Relaxed structures from a DFT study of the reaction Ga-O-H* + LaCp3 → Ga-O-La(C5H5)2* + CpH (next cycle's ligand exchange; following O-H* + GaMe3 → O-GaMe2* + CH4 and then O-GaMe2* + H2O → O-GaMe(OH)* + CH4 and then O-GaMe(OH)* + H2O → O-Ga(OH)2* + CH4; the grafted Ga is bonded to one O and one OH of the surface) on α-cristobalite SiO2(101) with 4.9 single silanols per nm²

They can include metastable forms, forms that only their symmetry keeps from distorting, and reference structures, such as a clean host or a free molecule. Many lattices were held, and may come from another functional. Learned potentials proposed many of the starting structures, and made any amorphous part.

A slab (1 Ga, 17 H, 66 O and 32 Si atoms), relaxed in r2SCAN+rVV10 with the first 40 atoms held:
116
Lattice="12.8567 0 0 -2.0524 12.6918 0 0 0 27.5" pbc="T T F"
H 7.08 2.814 6
H 3.353 5.987 6
H -0.375 9.16 6
H 8.755 12.333 6
H 1.73 0.184 6.474
H 10.859 3.357 6.474
H 7.132 6.53 6.474
H 3.405 9.703 6.474
O 5.86 1.102 7.332
O 2.133 4.275 7.332
O 11.262 7.448 7.332
O 7.535 10.621 7.332
Si 6.589 2.542 7.355
Si 2.862 5.715 7.355
Si -0.866 8.888 7.355
Si 8.264 12.061 7.355
Si 2.254 0.294 7.843
O 9.266 0.518 7.774
Si 11.383 3.467 7.843
O 5.539 3.691 7.774
Si 7.656 6.64 7.843
O 1.812 6.864 7.774
Si 3.929 9.813 7.843
O 10.942 10.037 7.774
O 0 2.816 7.898
O 9.129 5.989 7.898
O 5.402 9.162 7.898
O 1.675 12.335 7.898
Si 5.232 0.017 8.345
O 2.383 1.84 8.29
Si 1.505 3.19 8.345
O 11.512 5.013 8.29
Si 10.634 6.363 8.345
O 7.785 8.186 8.29
Si 6.907 9.536 8.345
O 4.058 11.358 8.29
O 7.806 2.577 8.414
O 4.078 5.75 8.414
O 0.351 8.923 8.414
O 9.48 12.096 8.414
Si 1.649 8.064 8.847
Si 9.107 1.719 8.856
O 10.409 2.675 8.864
Si 5.379 4.894 8.852
O 6.68 5.851 8.865
O 2.955 9.017 8.869
Si 10.779 11.237 8.855
O -0.774 12.192 8.866
O 5.233 0.672 9.817
O 1.544 3.822 9.83
O 10.669 7.017 9.818
O 6.912 10.165 9.83
O 1.442 7.455 10.331
O 8.927 1.158 10.361
O 5.192 4.34 10.359
O 10.572 10.663 10.352
O 0.095 2.148 11.239
O 9.194 5.355 11.208
Si 4.572 0.437 11.268
Si 0.878 3.567 11.273
Si 9.987 6.767 11.252
O 5.438 8.576 11.322
Si 6.257 9.981 11.29
O 1.747 11.704 11.253
O 3.562 1.647 11.624
O -0.146 4.778 11.594
O 8.97 7.973 11.586
O 5.277 11.218 11.604
Si 9.406 1.385 11.895
Si 5.669 4.558 11.892
Si 1.912 7.68 11.859
Si 11.07 10.853 11.884
O 10.874 0.767 12.147
O 7.141 3.953 12.141
O 3.381 7.058 12.123
O -0.313 10.232 12.083
O 2.059 9.244 12.212
O 9.53 2.957 12.257
O 5.782 6.131 12.273
O -1.671 12.416 12.275
O 5.75 0.487 12.374
Si 12.428 1.115 12.383
O 2.014 3.589 12.425
Si 8.69 4.329 12.364
O 11.143 6.763 12.385
Si 4.909 7.48 12.388
O 7.437 9.973 12.394
Si 1.229 10.635 12.369
Si -0.394 5.897 12.739
Si 8.742 9.086 12.746
Si 3.361 2.761 12.791
O 4.62 3.78 12.841
O 0.868 6.913 12.835
O 10.03 10.063 12.844
Si 5.029 12.325 12.774
O 8.351 0.633 12.855
O -0.187 1.807 13.842
O 8.92 5.043 13.815
O 1.486 11.213 13.837
O 5.03 8.118 13.906
O 8.379 8.341 14.15
H 0.715 1.74 14.188
O 3.058 2.092 14.234
H 9.822 4.987 14.165
O -0.732 5.173 14.159
H 5.94 8.276 14.207
O 4.701 11.621 14.175
H -0.39 4.279 14.288
H 8.677 7.427 14.251
H 3.718 1.561 14.716
Ga 3.005 11.534 14.793
H 3.938 9.158 14.858
H 2.424 9.127 15.243
O 3.241 9.622 15.395
O 4.624 0.148 15.955
H 1.713 12.67 16.357

A slab (10 C, 1 Ga, 26 H, 1 La, 66 O and 32 Si atoms), relaxed in r2SCAN+rVV10 with the first 40 atoms held:
136
Lattice="12.8567 0 0 -2.0524 12.6918 0 0 0 27.5" pbc="T T F"
H 7.08 2.814 6
H 3.353 5.987 6
H -0.375 9.16 6
H 8.755 12.333 6
H 1.73 0.184 6.474
H 10.859 3.357 6.474
H 7.132 6.53 6.474
H 3.405 9.703 6.474
O 5.86 1.102 7.332
O 2.133 4.275 7.332
O 11.262 7.448 7.332
O 7.535 10.621 7.332
Si 6.589 2.542 7.355
Si 2.862 5.715 7.355
Si -0.866 8.888 7.355
Si 8.264 12.061 7.355
Si 2.254 0.294 7.843
O 9.266 0.518 7.774
Si 11.383 3.467 7.843
O 5.539 3.691 7.774
Si 7.656 6.64 7.843
O 1.812 6.864 7.774
Si 3.929 9.813 7.843
O 10.942 10.037 7.774
O 0 2.816 7.898
O 9.129 5.989 7.898
O 5.402 9.162 7.898
O 1.675 12.335 7.898
Si 5.232 0.017 8.345
O 2.383 1.84 8.29
Si 1.505 3.19 8.345
O 11.512 5.013 8.29
Si 10.634 6.363 8.345
O 7.785 8.186 8.29
Si 6.907 9.536 8.345
O 4.058 11.358 8.29
O 7.806 2.577 8.414
O 4.078 5.75 8.414
O 0.351 8.923 8.414
O 9.48 12.096 8.414
Si 9.11 1.723 8.847
Si 1.645 8.061 8.847
O 10.408 2.68 8.866
Si 5.377 4.893 8.858
O 6.683 5.846 8.863
O 2.951 9.015 8.866
Si 10.784 11.237 8.855
O -0.776 12.199 8.865
O 5.224 0.635 9.837
O 1.528 3.829 9.824
O 10.628 7.015 9.825
O 6.958 10.188 9.82
O 1.381 7.444 10.312
O 8.95 1.149 10.35
O 5.194 4.329 10.36
O 10.625 10.65 10.357
O 5.478 8.494 11.143
O 0.075 2.165 11.249
Si 6.231 9.918 11.232
Si 4.556 0.413 11.291
Si 0.864 3.584 11.267
O 9.205 5.342 11.254
Si 9.986 6.759 11.277
O 1.704 11.699 11.312
O 3.582 1.65 11.639
O -0.173 4.783 11.591
O 5.227 11.14 11.555
O 8.953 7.947 11.666
Si 1.933 7.651 11.819
Si 9.413 1.369 11.883
Si 5.651 4.564 11.901
O 3.4 7.003 11.94
Si -1.755 10.864 11.894
O 10.878 0.766 12.194
O 7.123 3.941 12.158
O 2.068 9.217 12.157
O -0.308 10.235 12.206
O 9.498 2.93 12.286
O 5.78 6.127 12.277
Si 4.901 7.496 12.315
O -1.658 12.432 12.26
O 5.744 0.411 12.399
Si 12.44 1.126 12.395
O 2.009 3.61 12.403
Si 8.667 4.312 12.392
O 11.16 6.786 12.391
O 7.374 9.96 12.4
Si 1.265 10.595 12.436
Si -0.378 5.911 12.736
Si 8.721 9.125 12.742
Si 5.029 12.249 12.721
O 8.351 0.562 12.801
Si 3.34 2.768 12.799
O 0.907 6.887 12.823
O 9.989 10.121 12.827
O 4.608 3.778 12.854
O 5.019 8.267 13.696
O -0.162 1.783 13.868
O 8.895 5.001 13.859
O 1.606 11.123 13.904
H 0.762 1.768 14.17
O 2.981 2.105 14.223
H 9.815 5.009 14.164
O -0.735 5.198 14.161
O 8.376 8.515 14.233
O 4.812 11.53 14.156
H -0.321 4.344 14.335
H 8.509 7.565 14.355
H 3.627 1.528 14.71
H 8.994 11.557 14.688
H 8.881 0.454 14.936
Ga 3.058 11.571 14.888
H 6.144 6.016 15.389
La 5.845 9.392 15.383
C 8.35 11.716 15.544
O 4.687 0.52 15.553
C 9.579 0.25 15.756
H 10.234 1.136 15.791
H 5.418 0.973 15.983
O 3.61 10.257 16.088
C 6.071 6.715 16.213
H 3.872 6.936 16.464
H 2.931 9.774 16.564
C 8.222 10.907 16.625
H 8.201 7.135 16.713
C 4.873 7.206 16.778
H 8.743 9.969 16.783
C 7.149 7.321 16.89
C 8.915 0.007 17.067
H 8.231 0.7 17.541
C 7.283 11.516 17.569
C 5.213 8.112 17.81
C 6.621 8.184 17.878
H 4.52 8.645 18.449
H 6.998 11.091 18.523
H 7.198 8.756 18.592

A slab (10 C, 1 Ga, 26 H, 1 La, 66 O and 32 Si atoms), relaxed in r2SCAN+rVV10 with the first 40 atoms held:
136
Lattice="12.8567 0 0 -2.0524 12.6918 0 0 0 27.5" pbc="T T F"
H 7.08 2.814 6
H 3.353 5.987 6
H -0.375 9.16 6
H 8.755 12.333 6
H 1.73 0.184 6.474
H 10.859 3.357 6.474
H 7.132 6.53 6.474
H 3.405 9.703 6.474
O 5.86 1.102 7.332
O 2.133 4.275 7.332
O 11.262 7.448 7.332
O 7.535 10.621 7.332
Si 6.589 2.542 7.355
Si 2.862 5.715 7.355
Si -0.866 8.888 7.355
Si 8.264 12.061 7.355
Si 2.254 0.294 7.843
O 9.266 0.518 7.774
Si 11.383 3.467 7.843
O 5.539 3.691 7.774
Si 7.656 6.64 7.843
O 1.812 6.864 7.774
Si 3.929 9.813 7.843
O 10.942 10.037 7.774
O 0 2.816 7.898
O 9.129 5.989 7.898
O 5.402 9.162 7.898
O 1.675 12.335 7.898
Si 5.232 0.017 8.345
O 2.383 1.84 8.29
Si 1.505 3.19 8.345
O 11.512 5.013 8.29
Si 10.634 6.363 8.345
O 7.785 8.186 8.29
Si 6.907 9.536 8.345
O 4.058 11.358 8.29
O 7.806 2.577 8.414
O 4.078 5.75 8.414
O 0.351 8.923 8.414
O 9.48 12.096 8.414
Si 9.11 1.724 8.848
Si 1.646 8.06 8.848
O 10.41 2.677 8.867
Si 5.377 4.895 8.86
O 6.684 5.845 8.862
O 2.949 9.019 8.866
Si 10.782 11.235 8.86
O -0.775 12.196 8.866
O 5.211 0.644 9.833
O 1.531 3.827 9.826
O 10.658 7.021 9.817
O 6.94 10.194 9.82
O 1.404 7.43 10.311
O 8.938 1.165 10.359
O 5.194 4.347 10.369
O 10.614 10.655 10.363
O 5.459 8.497 11.141
O 0.103 2.148 11.247
O 9.208 5.342 11.21
Si 6.236 9.903 11.241
Si 4.527 0.426 11.277
Si 0.87 3.579 11.271
Si 9.993 6.759 11.254
O 1.688 11.708 11.313
O 3.566 1.663 11.64
O -0.177 4.769 11.595
O 8.954 7.949 11.603
O 5.234 11.139 11.579
Si 1.936 7.644 11.826
Si 9.428 1.398 11.884
Si 5.653 4.589 11.909
Si 11.08 10.849 11.908
O 3.404 7.015 11.997
O 2.059 9.218 12.139
O 10.885 0.783 12.174
O 7.128 3.962 12.153
O -0.32 10.228 12.201
O 9.505 2.955 12.289
O 5.78 6.145 12.305
O -1.675 12.415 12.285
O 5.734 0.431 12.371
Si 12.449 1.125 12.401
O 2.013 3.623 12.41
Si 8.673 4.339 12.37
O 11.15 6.778 12.382
Si 4.909 7.527 12.358
O 7.391 9.941 12.388
Si 1.25 10.586 12.418
Si 5.039 12.318 12.649
Si -0.387 5.904 12.734
Si 8.72 9.081 12.731
O 8.362 0.593 12.817
Si 3.345 2.784 12.805
O 0.894 6.885 12.816
O 9.987 10.077 12.838
O 4.616 3.785 12.857
O 5.063 8.336 13.706
O 8.912 5.067 13.816
O -0.163 1.807 13.858
O 1.597 11.11 13.89
H 9.825 5.043 14.145
O 4.768 11.633 14.146
H 0.745 1.762 14.198
O 2.997 2.112 14.229
O -0.756 5.198 14.158
H 8.514 7.389 14.191
O 8.38 8.349 14.166
H -0.361 4.336 14.34
H 8.301 11.782 14.449
H 3.63 1.545 14.727
H 5.502 11.807 14.867
Ga 2.966 11.472 14.985
H 7.07 5.862 15.446
C 7.895 11.516 15.418
O 4.652 0.431 15.626
H 4.408 6.103 15.56
La 6.045 9.125 15.577
H 8.36 0.356 15.723
C 6.735 12.09 16.016
O 3.676 10.164 16.061
C 6.516 6.426 16.189
H 9.323 9.998 16.166
H 5.204 0.746 16.347
C 5.113 6.536 16.258
C 8.441 10.603 16.33
H 3.038 9.579 16.481
C 7.068 7.154 17.272
C 6.592 11.516 17.315
C 4.794 7.341 17.374
H 8.122 7.249 17.506
C 7.646 10.617 17.506
H 3.796 7.585 17.72
C 6.002 7.716 18.007
H 5.827 11.768 18.039
H 7.822 10.023 18.392
H 6.088 8.316 18.904

A slab (10 C, 1 Ga, 26 H, 1 La, 66 O and 32 Si atoms), relaxed in r2SCAN+rVV10 with the first 40 atoms held:
136
Lattice="12.8567 0 0 -2.0524 12.6918 0 0 0 27.5" pbc="T T F"
H 7.08 2.814 6
H 3.353 5.987 6
H -0.375 9.16 6
H 8.755 12.333 6
H 1.73 0.184 6.474
H 10.859 3.357 6.474
H 7.132 6.53 6.474
H 3.405 9.703 6.474
O 5.86 1.102 7.332
O 2.133 4.275 7.332
O 11.262 7.448 7.332
O 7.535 10.621 7.332
Si 6.589 2.542 7.355
Si 2.862 5.715 7.355
Si -0.866 8.888 7.355
Si 8.264 12.061 7.355
Si 2.254 0.294 7.843
O 9.266 0.518 7.774
Si 11.383 3.467 7.843
O 5.539 3.691 7.774
Si 7.656 6.64 7.843
O 1.812 6.864 7.774
Si 3.929 9.813 7.843
O 10.942 10.037 7.774
O 0 2.816 7.898
O 9.129 5.989 7.898
O 5.402 9.162 7.898
O 1.675 12.335 7.898
Si 5.232 0.017 8.345
O 2.383 1.84 8.29
Si 1.505 3.19 8.345
O 11.512 5.013 8.29
Si 10.634 6.363 8.345
O 7.785 8.186 8.29
Si 6.907 9.536 8.345
O 4.058 11.358 8.29
O 7.806 2.577 8.414
O 4.078 5.75 8.414
O 0.351 8.923 8.414
O 9.48 12.096 8.414
Si 9.11 1.725 8.846
Si 1.645 8.06 8.848
O 10.411 2.678 8.867
Si 5.377 4.895 8.859
O 6.684 5.845 8.862
O 2.948 9.019 8.866
Si 10.782 11.234 8.861
O -0.776 12.195 8.866
O 5.213 0.644 9.833
O 1.533 3.823 9.828
O 10.665 7.025 9.814
O 6.938 10.193 9.822
O 1.397 7.428 10.309
O 8.941 1.169 10.357
O 5.193 4.34 10.365
O 10.612 10.654 10.366
O 5.453 8.507 11.148
O 9.205 5.349 11.197
Si 9.995 6.762 11.248
Si 6.24 9.908 11.249
Si 4.523 0.423 11.273
O 0.108 2.144 11.253
Si 0.874 3.575 11.275
O 1.684 11.705 11.301
O 3.562 1.66 11.636
O -0.171 4.766 11.599
O 8.956 7.952 11.593
O 5.247 11.15 11.594
Si 1.933 7.642 11.821
Si 9.432 1.415 11.879
Si 5.653 4.587 11.903
Si 11.076 10.842 11.912
O 3.4 7.01 11.985
O 7.13 3.965 12.149
O 2.059 9.216 12.133
O 10.882 0.791 12.178
O -0.32 10.227 12.2
O 9.514 2.972 12.28
O 5.778 6.145 12.289
O -1.683 12.408 12.292
O 5.725 0.43 12.372
Si 12.447 1.122 12.406
O 2.017 3.618 12.416
Si 8.673 4.35 12.363
O 11.151 6.775 12.378
Si 4.902 7.524 12.353
O 7.394 9.936 12.397
Si 1.25 10.585 12.412
Si 5.04 12.34 12.649
Si -0.387 5.903 12.735
Si 8.719 9.069 12.734
O 8.354 0.624 12.809
Si 3.35 2.778 12.806
O 0.893 6.888 12.818
O 9.989 10.062 12.845
O 4.62 3.78 12.855
O 5.048 8.32 13.709
O 8.911 5.09 13.804
O -0.164 1.805 13.864
O 1.608 11.114 13.878
H 9.818 5.05 14.145
H 0.743 1.757 14.205
O 3.008 2.102 14.23
O -0.756 5.2 14.16
H 8.532 7.349 14.163
O 8.377 8.307 14.156
O 4.759 11.683 14.159
H -0.363 4.338 14.344
H 3.632 1.527 14.728
H 5.512 11.67 14.81
H 7.465 12.315 14.794
Ga 2.959 11.424 15.015
H 6.616 5.627 15.149
La 6.053 8.961 15.633
H 9.233 10.48 15.574
O 4.634 0.368 15.678
H 4.053 6.176 15.698
C 7.366 11.684 15.67
C 6.253 6.185 16.004
O 3.622 10.025 16
H 2.981 9.309 16.082
C 8.328 10.743 16.104
C 4.905 6.469 16.298
H 5.147 0.67 16.431
C 6.364 11.765 16.677
H 5.54 12.47 16.711
C 7.054 6.756 17.025
H 8.134 6.696 17.095
C 7.933 10.26 17.367
C 4.868 7.22 17.496
C 6.711 10.872 17.714
C 6.196 7.39 17.95
H 3.978 7.576 18.002
H 8.472 9.536 17.964
H 6.148 10.715 18.625
H 6.499 7.908 18.85

A slab (10 C, 1 Ga, 26 H, 1 La, 66 O and 32 Si atoms), relaxed in r2SCAN+rVV10 with the first 40 atoms held:
136
Lattice="12.8567 0 0 -2.0524 12.6918 0 0 0 27.5" pbc="T T F"
H 7.08 2.814 6
H 3.353 5.987 6
H -0.375 9.16 6
H 8.755 12.333 6
H 1.73 0.184 6.474
H 10.859 3.357 6.474
H 7.132 6.53 6.474
H 3.405 9.703 6.474
O 5.86 1.102 7.332
O 2.133 4.275 7.332
O 11.262 7.448 7.332
O 7.535 10.621 7.332
Si 6.589 2.542 7.355
Si 2.862 5.715 7.355
Si -0.866 8.888 7.355
Si 8.264 12.061 7.355
Si 2.254 0.294 7.843
O 9.266 0.518 7.774
Si 11.383 3.467 7.843
O 5.539 3.691 7.774
Si 7.656 6.64 7.843
O 1.812 6.864 7.774
Si 3.929 9.813 7.843
O 10.942 10.037 7.774
O 0 2.816 7.898
O 9.129 5.989 7.898
O 5.402 9.162 7.898
O 1.675 12.335 7.898
Si 5.232 0.017 8.345
O 2.383 1.84 8.29
Si 1.505 3.19 8.345
O 11.512 5.013 8.29
Si 10.634 6.363 8.345
O 7.785 8.186 8.29
Si 6.907 9.536 8.345
O 4.058 11.358 8.29
O 7.806 2.577 8.414
O 4.078 5.75 8.414
O 0.351 8.923 8.414
O 9.48 12.096 8.414
Si 1.647 8.064 8.847
Si 9.107 1.72 8.854
O 10.408 2.675 8.868
Si 5.376 4.895 8.863
O 6.683 5.845 8.865
O 2.954 9.017 8.869
Si 10.783 11.239 8.852
O -0.774 12.196 8.864
O 5.235 0.626 9.848
O 1.527 3.867 9.8
O 10.624 6.991 9.834
O 6.998 10.162 9.824
O 1.408 7.477 10.331
O 10.606 10.663 10.349
O 8.922 1.143 10.359
O 5.168 4.374 10.38
O 0.051 2.203 11.185
Si 0.844 3.621 11.233
O 5.494 8.468 11.173
Si 6.294 9.872 11.233
Si 4.538 0.425 11.293
O 9.172 5.354 11.295
Si 9.966 6.77 11.291
O 1.669 11.719 11.288
O 5.254 11.096 11.484
O 3.599 1.675 11.641
O -0.188 4.823 11.551
O 8.965 7.994 11.633
Si 9.391 1.359 11.897
Si 5.607 4.57 11.933
Si 1.893 7.69 11.857
Si 11.059 10.909 11.886
O 3.368 7.066 12.057
O 10.872 0.794 12.174
O 7.077 3.943 12.161
O 2.032 9.259 12.219
O -0.352 10.261 12.189
O -1.657 12.483 12.219
O 9.429 2.916 12.301
O 1.999 3.657 12.347
Si 4.892 7.508 12.343
O 5.732 0.34 12.418
Si 12.433 1.175 12.352
Si 8.621 4.314 12.418
O 5.734 6.131 12.363
O 11.137 6.783 12.407
O 7.378 9.905 12.428
Si 1.2 10.64 12.414
Si 5.036 12.207 12.619
Si -0.402 5.908 12.738
O 8.345 0.495 12.816
Si 3.285 2.774 12.82
O 0.864 6.919 12.839
Si 8.762 9.116 12.795
O 9.964 10.191 12.827
O 4.559 3.793 12.879
O 5.069 8.383 13.706
O -0.14 1.882 13.793
O 8.794 4.963 13.896
O 1.535 11.231 13.876
H 5.193 10.378 13.954
O 4.758 11.262 14.01
H 0.795 1.861 14.076
O -0.697 5.144 14.144
O 2.916 2.076 14.193
H -0.419 4.22 14.205
H 9.695 5.088 14.222
O 8.685 8.464 14.268
H 8.168 7.662 14.389
H 4.369 8.432 14.402
Ga 2.984 10.963 14.899
H 6.259 3.266 15.371
H -1.372 12.314 15.378
O 3.348 9.28 15.466
H 4.076 4.78 15.673
H 2.569 8.805 15.773
O 3.06 12.343 16.091
La 3.435 1.5 16.335
C 5.632 3.303 16.254
C -1.026 12.675 16.339
C 4.487 4.109 16.419
H 0.026 1.964 16.517
H 3.915 12.439 16.522
C 0.69 1.219 16.937
H 0.242 10.995 17.065
C -0.171 11.984 17.225
C 5.826 2.574 17.452
H 6.65 1.902 17.662
C 3.965 3.873 17.712
H 3.095 4.35 18.147
C 1.337 1.289 18.194
C 2.074 0.096 18.372
C 4.797 2.924 18.353
H 1.263 2.103 18.904
H 0.616 12.532 19.24
H 4.674 2.549 19.361

A slab (10 C, 1 Ga, 26 H, 1 La, 66 O and 32 Si atoms), relaxed in r2SCAN+rVV10 with the first 40 atoms held:
136
Lattice="12.8567 0 0 -2.0524 12.6918 0 0 0 27.5" pbc="T T F"
H 7.08 2.814 6
H 3.353 5.987 6
H -0.375 9.16 6
H 8.755 12.333 6
H 1.73 0.184 6.474
H 10.859 3.357 6.474
H 7.132 6.53 6.474
H 3.405 9.703 6.474
O 5.86 1.102 7.332
O 2.133 4.275 7.332
O 11.262 7.448 7.332
O 7.535 10.621 7.332
Si 6.589 2.542 7.355
Si 2.862 5.715 7.355
Si -0.866 8.888 7.355
Si 8.264 12.061 7.355
Si 2.254 0.294 7.843
O 9.266 0.518 7.774
Si 11.383 3.467 7.843
O 5.539 3.691 7.774
Si 7.656 6.64 7.843
O 1.812 6.864 7.774
Si 3.929 9.813 7.843
O 10.942 10.037 7.774
O 0 2.816 7.898
O 9.129 5.989 7.898
O 5.402 9.162 7.898
O 1.675 12.335 7.898
Si 5.232 0.017 8.345
O 2.383 1.84 8.29
Si 1.505 3.19 8.345
O 11.512 5.013 8.29
Si 10.634 6.363 8.345
O 7.785 8.186 8.29
Si 6.907 9.536 8.345
O 4.058 11.358 8.29
O 7.806 2.577 8.414
O 4.078 5.75 8.414
O 0.351 8.923 8.414
O 9.48 12.096 8.414
Si 9.101 1.72 8.85
O 10.41 2.669 8.867
Si 5.38 4.894 8.851
O 6.681 5.851 8.865
Si 1.647 8.062 8.85
O 2.954 9.015 8.869
Si 10.781 11.24 8.855
O -0.774 12.195 8.867
O 5.244 0.675 9.819
O 1.553 3.808 9.834
O 10.679 7.009 9.822
O 6.931 10.147 9.84
O 8.859 1.155 10.342
O 1.419 7.459 10.332
O 5.204 4.324 10.351
O 10.594 10.68 10.361
O 9.247 5.311 11.21
O 1.783 11.664 11.209
Si 4.598 0.402 11.27
O 0.095 2.149 11.256
Si 0.903 3.553 11.285
Si 10.018 6.735 11.261
O 5.474 8.519 11.312
Si 6.287 9.92 11.301
O -0.122 4.763 11.602
O 8.988 7.927 11.609
O 5.3 11.15 11.634
O 3.578 1.587 11.672
Si 9.397 1.341 11.856
Si 5.692 4.533 11.881
Si 1.927 7.656 11.855
Si 11.085 10.866 11.895
O 10.862 0.682 11.982
O 3.392 7.009 12.047
O 7.17 3.924 12.117
O -0.292 10.264 12.116
O 2.071 9.22 12.217
O 9.551 2.901 12.256
O 5.798 6.097 12.278
O -1.684 12.425 12.328
O 5.779 0.421 12.378
Si 12.374 1.106 12.354
O 2.05 3.57 12.422
Si 8.72 4.283 12.354
O 11.171 6.741 12.396
Si 4.907 7.441 12.384
O 7.458 9.904 12.42
Si 1.268 10.622 12.351
Si 3.386 2.736 12.809
O 4.657 3.74 12.829
Si -0.364 5.876 12.75
O 0.894 6.892 12.846
Si 8.787 9.046 12.766
O 10.052 10.054 12.842
Si 5.06 12.271 12.782
O 8.378 0.584 12.856
O 12.475 1.863 13.793
O 8.944 4.986 13.813
O 1.562 11.263 13.792
O 4.939 8.068 13.889
H 9.857 4.966 14.138
H -0.393 4.216 14.241
O -0.695 5.133 14.165
H 8.661 7.36 14.218
O 8.543 8.318 14.2
H 5.783 8.423 14.196
O 4.763 11.592 14.213
O 3.123 2.125 14.279
H -0.434 12.594 14.548
H -0.085 1.339 14.553
H 3.713 1.474 14.693
Ga 3.072 11.409 14.789
H -1.665 10.39 15.461
C -0.871 12.47 15.53
O 4.568 0.185 15.869
H 3.084 9.269 15.951
C -1.476 11.295 16.027
O 2.762 10.155 16.144
H 5.316 0.656 16.251
H 1.623 1.734 16.499
C 1.207 0.736 16.576
La 1.006 11.483 17.324
C -1.821 11.524 17.382
C 0.61 0.152 17.715
H 10.527 10.825 18.035
H 0.464 0.632 18.673
H 5.808 0.107 18.914
H 3.549 10.146 19.22
C 2.88 12.267 19.265
C 2.777 10.871 19.439
C 3.702 0.159 19.654
H 3.47 1.217 19.651
C 1.484 10.589 19.935
C 0.79 11.813 20.077
H 1.099 9.608 20.191
H -0.219 11.933 20.449
